Simulation summary

| Formula | Space group | System | Functional | Remark | Result |
|---|---|---|---|---|---|
| substrate-free HfO₂ film 8 cation layers thick, cut parallel to the (011) plane of the monoclinic P21/c crystal | - | NH₃ uptake: 3 per 37 Å² per face | r²SCAN+rVV10 | not checked against measurements; sensitive to the arrangement of H | absolute vacuum-level difference between the two surfaces 0.12 eV; ionization potential change ΔI compared with the bare slab (bulk valence band top to vacuum level, both faces averaged) -1.99 eV |
| Si(001)/Si₂N₂O system | - | Si dangling bond (backed by three Si, a centre of the Pb family) near the interface, 0.8 Å into the Si from interface 1, total charge 0, reaction: Si-H + HF → Si-F + H2 | RPBE | one path at one site in one model; an end point may not be fully relaxed; not checked against measurements | activation energy of the forward reaction 0.20 eV; reverse activation energy 1.02 eV; energy difference between final and initial states, E_f − E_i -0.82 eV |
| amorphous InGaZnO4 (cooled at 270 K/ps) | - | In atom (bonded to 6 O; 3.04 Å from the defect) at an O vacancy holding two H (charge 0; as two H on metals; the missing O was bonded to 1 In, 1 Ga and 2 Zn; nearest metals Ga at 1.9 Å, Zn at 2.1 Å, Zn at 3.1 Å, In at 3.3 Å and In at 3.4 Å) | DFT-r2SCAN | such values missed their lab check, which had only other elements; a learned potential made the glass; includes a lasting rearrangement of the glass | ¹¹⁵In C_Q 105 MHz; EFG asymmetry parameter η 0.80 |
| Al-doped tetragonal (P42/nmc) HfO₂ with Al on 6.25% of cation sites and compensating vacancies on 1.56% of O sites | - | epitaxially strained to the (111) plane of the polar phase at 0% biaxial strain, in its own lowest-energy orientation, single Hf₃₀Al₂O₆₃ SQS | DFT (LDA) | not checked against measurements; the tetragonal cell is distorted, and is tetragonal only on average | ⟨ε_∞⟩ 5.03 |
| reactant-side complex (gas-phase oxidative addition, RhCl(PF₃) + HCl → RhHCl₂(PF₃)) | - | in the S = 1 spin state | ωB97M-V//ωB97X-D3(BJ) | not checked against measurements | ΔH_298 with respect to the isolated reactants -44.6 kJ/mol |
| acetic acid adsorbed on fluorinated monoclinic ZrO2(-111), with 18.0 F per nm² | - | coverage 0.75 per nm², intact | RPBE-D3//r²SCAN+rVV10 | not checked against measurements; the surface is metastable, as it has a lower form; a bond of the surface opens | adsorption energy, negative when adsorption is favourable -0.92 eV |
| Mo(NtBu)2(NMe2)2 adsorbed on dried amorphous SiO2, with strained, exposed Si and 1.4 free OH per nm² | - | coverage 0.34 per nm², intact | RPBE-D3//r²SCAN+rVV10 | the same calculation in r2SCAN+rVV10 missed its lab check; one small patch, and a learned potential made the glass; the surface is metastable, as it has a lower form | adsorption energy, negative when adsorption is favourable -2.83 eV |
| gaseous Ni(dmamp) | - | name: (1-dimethylamino-2-methyl-2-propoxo)nickel | binary-encounter-Bethe (BEB) theory on Hartree-Fock orbitals with an ωB97M-V threshold | not checked against measurements; Hartree-Fock's electronic state may differ from DFT's | maximum total electron-impact ionization cross section 20.7 Å²; incident electron energy at maximum ionization cross section 84 eV |
| a-ZrO₂/a-Al₂O₃ interface with a nearby oxygen vacancy | - | site in the amorphous Al₂O₃ film, 4.2 Å off interface 2, CN = 3 (Al), electron chemical potential at the a-ZrO₂ VBM, with respect to O₂ molecules | DFT-HSE06 | one site in one model; not checked against measurements | ΔE_f, charge state +1 2.85 eV; ΔE_f, charge state 0 6.25 eV |
| the aqueous cleavage of the Si-Si bond of SiH3-SiH3 (a cluster model of silicon) by HF | - | 3 further explicit waters, etchant at 1 mol/L, associative path | ωB97M-V/SMD//B3LYP-D4 | this method missed its lab check | gas-phase electronic contribution to the activation free energy at 25 °C 123.8 kJ/mol; continuum solvation contribution to the Gibbs energy of activation at 25 °C -54.7 kJ/mol; zero-point component ΔE_ZPE of the Gibbs activation energy at 25 °C -3.5 kJ/mol; ΔH_therm contribution to ΔG‡(25 °C) 1.2 kJ/mol; entropic component of the activation free energy (−TΔS, 25 °C) 41.4 kJ/mol |
| gas-phase dissociation GeF4(NCMe) → GeF4 + MeCN | - | NCMe: acetonitrile | r²SCAN-D4//ωB97X-D3(BJ) | not checked against measurements | bond dissociation energy at 0 K 0.36 eV |
| gaseous Hf(MeCp)(NMe2)2 | - | name: bis(dimethylamido)(methylcyclopentadienyl)hafnium | ωB97X-D3(BJ) | - | vibrational zero-point energy 7.509 eV |
| neutral Mo atom interacting with a neutral Lu atom in vacuum | - | lowest electronic state found, head-on collision, vs. center-of-mass energy | scalar-relativistic CCSD(T) | not checked against measurements; less sure, as one determinant describes the pair poorly | closest-approach distance at 1 eV 1.878 angstrom; closest-approach distance at 3 eV 1.776 angstrom |
| one F atom replacing one O atom in amorphous In-Ga-Zn oxide (In:Ga:Zn atomic ratio 1:2:1) | - | oxygen site, original nearest neighbors: Ga 1.83 Å, In 2.06 Å, Zn 2.19 Å | HISS | a learned potential made the glass; not checked against measurements; one site in one model; may include the glass's own relaxation; includes a lasting rearrangement of the glass | charge-state transition level (1-/1+) under the CBM -0.37 eV |
| the aqueous cleavage of the Si-N bond of Si(NH2)2F-NHSiH3 (a cluster model of silicon nitride) by water (helped by H2PO4⁻) | - | 3 further explicit waters, etchant at 1 mol/L, an alternative to the lowest path found, associative path | ωB97M-V/C-PCM//B3LYP-D4 | this method missed its lab check; ωB97M-V's Si-N barriers are far below those from measured etch rates | Gibbs free energy of activation ΔG‡ at 25 °C for the greatest climb from the reactants or any previously reached minimum 61.3 kJ/mol |
| (benzene)(1,3-cyclohexadiene)ruthenium adsorbed on TiN(111), with a full layer of O in the places of the next N, and H on one O in three | - | adsorbed without dissociation, 1.08/nm² | r²SCAN+rVV10 | an idealized termination | deformation energy of the substrate 0.02 eV; E_def(adsorbate) 0.03 eV; adsorbate-slab interaction energy, excluding deformation energies -0.98 eV; nonlocal vdW term of the adsorption energy -0.57 eV |
| LuNiGa | Pnma | r2SCAN structure, axes b < a < c | DFT-r2SCAN | - | ballistic-limit conductance per cross-sectional area, current crossing the (001) plane 0.370 ×10¹⁵ S/m²; ballistic-limit conductance per cross-sectional area, current crossing the (100) plane 0.523 ×10¹⁵ S/m²; ballistic-limit conductance per cross-sectional area, current crossing the (010) plane 0.593 ×10¹⁵ S/m²; ballistic-limit conductance per cross-sectional area, current crossing the (110) plane 0.596 ×10¹⁵ S/m²; ballistic-limit conductance per cross-sectional area, current crossing the (101) plane 0.485 ×10¹⁵ S/m²; ballistic-limit conductance per cross-sectional area, current crossing the (011) plane 0.548 ×10¹⁵ S/m² |
| the reaction CoCp(CO)2* → Co(cyclo[CCHCHCHCH])(CO)2* + H* on Al/Co-terminated CoAl(110) | - | - | harmonic transition-state theory on RPBE//rev-vdW-DF2 | it probably has a faster way to split | base-10 logarithm of the per-site reverse rate constant in s⁻¹ at 300 °C and unit coverages 6.9; log10 of the reaction probability per incident gas molecule at 300 °C 0.0 |
| N_Al defect 4.3 Å beneath the Al/Rh-terminated (110) surface of RhAl | - | N moves off-site on relaxation | rev-vdW-DF2 | this method missed its lab check on pure metals | ΔE for host + NH₃(g) → host with N in place of one Al + 3/2 H₂(g) + Al(s) 5.68 eV |
| the gas-phase reaction Mn(MeCp)(CO)3 + HF → MnF(CO)3 + MeCpH | - | - | PBE0-D3(BJ) | not checked against measurements | ΔH_298K for the reaction 183.6 kJ/mol; reaction entropy at 298 K and 1 bar 57 J/(mol K) |
| a-Si₃N₄ surface bearing 4.3 NH₂ groups and 4.3 NH groups per nm² | - | reaction N-H* + TiCl4 → N-TiCl3* + HCl at a full inhibitor layer of acetic acid (bound by AcOH + NH2* → C2H3O2* + NH3; 4.3 per nm²), less one molecule per cell,, 1.16 nm² supercell | r²SCAN+rVV10 | one patch of a glass that a learned potential made; the slab has a lower form | Bader partial charge on the reacting N atom in the transition-state structure -1.98 e; Bader partial charge on the reacting H atom in the transition-state structure 0.43 e; Bader partial charge on the reacting Ti atom in the transition-state structure 2.13 e; Bader partial charge on the reacting Cl atom in the transition-state structure -0.57 e |
| gas-phase addition Mo((CH3)3CN)2(N(CH3)2)2 + NH3 → Mo((CH3)3CNH)((CH3)3CN)(N(CH3)2)2(NH2) | - | - | PW6B95-D3(BJ)//ωB97X-D3(BJ) | not checked against measurements | enthalpy barrier at 298 K with respect to the free reactants on the singlet potential energy surface 100.5 kJ/mol |
| aqueous [Au(NO3)(H2O)3]²⁺ | - | square planar, singlet, ligand bound by 1 O; ligand, in any protonation state: nitrate | ωB97M-V/SMD//B3LYP-D4 with 12 explicit outer waters | - | combined IAO charge of all outer-sphere H2O molecules 0.84 e |
| the gas-phase dissociation HfCl2(NMe2)⁻ → HfCl(NMe2) + Cl⁻ | - | - | ωB97M-V//ωB97X-D3(BJ) | not checked against measurements; the spin-orbit correction may lower a closed shell slightly too much | D(0 K) 2.42 eV |